formula; symmetry; system; theory; distance between the Ta-Ta neighbours that the load stretches most (at 0% compressive strain) [Å]; distance between the Ta-Ta neighbours that the load stretches most (at 0.8% compressive strain) [Å]; distance between the Ta-Ta neighbours that the load stretches most (at 2% compressive strain) [Å]; distance between the Ta-Ta neighbours that the load stretches most (at 4% compressive strain) [Å]; distance between the Ta-Ta neighbours that the load stretches most (at 6% compressive strain) [Å]; distance between the Ta-Ta neighbours that the load stretches most (at 8% compressive strain) [Å]
Ta; Im-3m, no. 229; under uniaxial compression along [111], all other stress components relaxed; DFT (r2SCAN); 2.860; 2.865; 2.872; 2.887; 2.905; 2.921